DFT results

| Compound | Space group | Case | Theory | Result |
|---|---|---|---|---|
| YHfN2 | Fd-3m | - | r²SCAN | minimum ħω_p over polarizations 5.73 eV; ratio of the second-largest to the largest principal plasma energy 1; solar absorptance of a flat surface 26 %; luminous transmittance in daylight (10 nm film) 89 %; localised surface plasmon Q factor (−ε$_1$/ε$_2$) for 633 nm light 5.45; optical reflectivity at a wavelength of 633 nm 88 % |
| Y$_3$N$_2$S | P-3m1 | - | r²SCAN | minimum ħω_p over polarizations 1.58 eV; ratio of the second-largest to the largest principal plasma energy 1; solar absorptance of a flat surface 56 %; luminous transmittance in daylight (200 nm film) 12 %; localised surface plasmon Q factor (−ε$_1$/ε$_2$) for 555 nm light 0.00; optical reflectivity at a wavelength of 555 nm 11 % |
| Rb2GeH2 | P-1 | wavelength: 555, thickness: 200 | r²SCAN | minimum ħω_p over polarizations 0.97 eV; ratio of the second-largest to the largest principal plasma energy 0.59; width of the transparency window above the lowest plasmon 1.84 eV; optical reflectivity at a wavelength of 555 nm 7 %; localised surface plasmon Q factor (−ε$_1$/ε$_2$) for 555 nm light 0.00; L* value 32 |
| Ag$_3$In$_8$Ga | P422 | wavelength: 633, thickness: 10 | GGA-PBEsol | minimum ħω_p over polarizations 6.60 eV; ratio of the second-largest to the largest principal plasma energy 1; optical reflectivity at a wavelength of 633 nm 86 %; localised surface plasmon Q factor (−ε$_1$/ε$_2$) for 633 nm light 1.86; L* value 94; a* (+ red, − green) 0.00 |
| NbS$_2$ | R-3m | wavelength: 633, thickness: 10 | r²SCAN | minimum ħω_p over polarizations 1.51 eV; ratio of the second-largest to the largest principal plasma energy 1; optical reflectivity at a wavelength of 633 nm 48 %; localised surface plasmon Q factor (−ε$_1$/ε$_2$) for 633 nm light 0.20; L* value 66; a* (+ red, − green) 10 |
| In3O4 | Fd-3m | - | r²SCAN | minimum ħω_p over polarizations 3.07 eV; ratio of the second-largest to the largest principal plasma energy 1; solar absorptance of a flat surface 67 %; luminous transmittance in daylight (10 nm film) 90 %; localised surface plasmon Q factor (−ε$_1$/ε$_2$) for 633 nm light 0.27; optical reflectivity at a wavelength of 633 nm 26 % |
| ZnB4N4 | #187 | - | r²SCAN+rVV10 | minimum ħω_p over polarizations 0.01 eV; ratio of the second-largest to the largest principal plasma energy 1; solar absorptance of a flat surface 68 %; luminous transmittance in daylight (10 nm film) 90 %; localised surface plasmon Q factor (−ε$_1$/ε$_2$) for 1550 nm light 1.90; optical reflectivity at a wavelength of 1550 nm 83 % |
| Ba$_3$Bi$_4$O$_{12}$ | Im-3m | wavelength: 633, thickness: 10 | GGA-PBEsol | minimum ħω_p over polarizations 2.93 eV; ratio of the second-largest to the largest principal plasma energy 1; width of the transparency window above the lowest plasmon 0.00 eV; optical reflectivity at a wavelength of 633 nm 11 %; localised surface plasmon Q factor (−ε$_1$/ε$_2$) for 633 nm light 0.00; L* value 42 |
| Mg$_{13}$GeO$_{12}$ | P6$_3$/mmc | - | r²SCAN | minimum ħω_p over polarizations 0.01 eV; ratio of the second-largest to the largest principal plasma energy 1; solar absorptance of a flat surface 63 %; luminous transmittance in daylight (200 nm film) 9 %; localised surface plasmon Q factor (−ε$_1$/ε$_2$) for 555 nm light 0.00; optical reflectivity at a wavelength of 555 nm 24 % |
| rock-salt TiN | - | - | r²SCAN | minimum ħω_p over polarizations 7.85 eV; ratio of the second-largest to the largest principal plasma energy 1; solar absorptance of a flat surface 23 %; luminous transmittance in daylight (10 nm film) 72 %; localised surface plasmon Q factor (−ε$_1$/ε$_2$) for 633 nm light 3.90; optical reflectivity at a wavelength of 633 nm 86 % |
| MgSc$_3$CrZr$_3$N$_8$ | P2/m | - | r²SCAN | minimum ħω_p over polarizations 1.60 eV; ratio of the second-largest to the largest principal plasma energy 0.73; solar absorptance of a flat surface 59 %; luminous transmittance in daylight (10 nm film) 73 %; localised surface plasmon Q factor (−ε$_1$/ε$_2$) for 633 nm light 0.00; optical reflectivity at a wavelength of 633 nm 13 % |
| Sr$_8$Ni$_7$H$_{24}$ | Pm-3m | wavelength: 555, thickness: 200 | GGA-PBEsol | minimum ħω_p over polarizations 3.62 eV; ratio of the second-largest to the largest principal plasma energy 1; optical reflectivity at a wavelength of 555 nm 14 %; localised surface plasmon Q factor (−ε$_1$/ε$_2$) for 555 nm light 0.00; L* value 45; a* (+ red, − green) 6 |
| CaSc$_3$O$_2$N$_2$ | Cmmm | - | r²SCAN | minimum ħω_p over polarizations 4.36 eV; ratio of the second-largest to the largest principal plasma energy 1; solar absorptance of a flat surface 49 %; luminous transmittance in daylight (10 nm film) 96 %; localised surface plasmon Q factor (−ε$_1$/ε$_2$) for 633 nm light 0.00; optical reflectivity at a wavelength of 633 nm 10 % |
| CaNi$_8$F$_{24}$ | Pm-3 | wavelength: 555, thickness: 200 | r²SCAN | minimum ħω_p over polarizations 2.28 eV; ratio of the second-largest to the largest principal plasma energy 1; width of the transparency window above the lowest plasmon 0.00 eV; optical reflectivity at a wavelength of 555 nm 4 %; localised surface plasmon Q factor (−ε$_1$/ε$_2$) for 555 nm light 0.00; L* value 35 |
| Sm$_4$TaN$_5$ | C2/m | - | r²SCAN | minimum ħω_p over polarizations 4.32 eV; ratio of the second-largest to the largest principal plasma energy 0.95; solar absorptance of a flat surface 49 %; luminous transmittance in daylight (200 nm film) 10 %; localised surface plasmon Q factor (−ε$_1$/ε$_2$) for 555 nm light 0.00; optical reflectivity at a wavelength of 555 nm 10 % |
| Mg8Ti3NbCO7N4 | P3m1 | - | r²SCAN | minimum ħω_p over polarizations 0.00 eV; ratio of the second-largest to the largest principal plasma energy 1; solar absorptance of a flat surface 61 %; luminous transmittance in daylight (200 nm film) 7 %; localised surface plasmon Q factor (−ε$_1$/ε$_2$) for 555 nm light 0.00; optical reflectivity at a wavelength of 555 nm 10 % |